crystal  symmetry  case  theory  remark  result
an N vacancy with added 2 F near the interface of Si3N4 on the polar faces of Al0.25Ga0.75N  -  1.2 Å into the amorphous Si3N4 from interface 1, the metal face, (0001), of Al0.25Ga0.75N against Si3N4  DFT-r2SCAN  one site in one model; shallow levels aren't counted  charge state stable throughout the band gap of Al0.25Ga0.75N 1 e
Mg3CdTe4  P-43m, cubic  N interstitial (N_i), an ordered alloy  DD-RSH-CAM  a lower state may be missing; spin-orbit coupling matters here, and is left out; a charge may not be stable; this method missed its lab check  charge-state transition level (-/2-) referenced to the VBM 2.92 eV; charge-state transition level (-/2-) under the CBM 0.44 eV; charge-state transition level (2-/3-) referenced to the VBM 2.97 eV; charge-state transition level (2-/3-) under the CBM 0.38 eV
amorphous Ga2O3  -  O atom (bonded to 3 Ga at 1.79 to 1.99 Å) (the lower in coupling of 2 such), defect-free, quenched sample 6  DFT-r2SCAN  such values missed their lab check; a learned potential made the glass  nuclear quadrupole coupling constant C_Q of ¹⁷O 4.87 MHz; quadrupole asymmetry parameter η 0.45
HfZrO4  Pc, monoclinic  W replacing Hf next to Y replacing Hf (W_Hf–Y_Hf), polar orthorhombic phase, Hf and Zr in alternate (001) planes, charge 0, spin 1/2, about C1 symmetry, nucleus: Zr with 7 O at 2.03 to 2.27 Å, 3.49 Å from the atom with the most spin  PBEsol on HSE06 geometries  -  Voronoi spin population of the atom 0.006 electrons
diamond cubic Si  Fd-3m  Se on Si's site next to interstitial H, in its lowest form at each charge  DFT-HSE06  -  relaxation volume at charge +1, Fermi level at the top of the valence band 9.1 Å3; charge-state +1 relaxation volume, Fermi level pinned to the conduction band edge 6.3 Å3; dΔE_f/dε for (001) in-plane biaxial strain (positive in tension), q = +1, ε_F = 0 at the VBM -70 meV/%; strain derivative of the defect formation energy for uniaxial stress along [110] (tensile strain positive), charge state +1, E_F at the VBM, minimum over defect orientations -50 meV/%; max ∂E_form/∂ε for [110] uniaxial stress, tension positive, maximum taken over orientations, charge state q = +1, ε_F = VBM -15 meV/%
amorphous In-Ga-Zn-O (In:Ga:Zn = 10:1:1)  -  Ga atom (with a share of the trapped electrons; neighbours O at 1.91, 1.92 and 1.96 Å; nearest metal In at 2.80 Å; 1.59 Å from the defect) at an O vacancy with one H 3.3 Å away (charge -1; as H on metal; the missing O was bonded to 2 Ga and 1 Zn; the metals nearest to the vacant site are Ga at 1.6 Å, In at 2.0 Å, Ga at 2.2 Å, Zn at 3.3 Å and In at 3.7 Å)  DFT-r2SCAN  such values missed their lab check; a learned potential made the glass; it may ionize in a larger cell; metals trap two of the electrons, and in HSE06 such forms are almost never as stable as charge +1; includes a lasting rearrangement of the glass  ⁷¹Ga quadrupole coupling C_Q (eQV_zz/h) -17.8 MHz; quadrupole asymmetry parameter η 0.83
IrSi  Pnma  Li on Ir's site  PBEsol on r2SCAN geometries  not checked against measurements  heat of solution of lithium (references: bulk Li and bulk Ir) 0.52 eV
α-cristobalite SiO2(101) surface with 2.4 OSi(CH3)3 and 2.4 OH groups per nm²  -  C atom (in a molecule with no bond to the surface; bonded to 2 H, O and C; one of 4 alike) of intact adsorbed Si(OEt)4, coverage 0.61 per nm²  r2SCAN on r2SCAN+rVV10 geometries  one of several forms of this termination  net Bader charge of the carbon atom in the ground state 0.45 e; final-state Bader charge of C, including the core-hole charge -0.56 e; core-hole-induced increase in the adsorbate's Bader electron count (overestimates CT) 0.06; range of initial-state C 1s core-level shifts among like atoms (max − min) 0.14 eV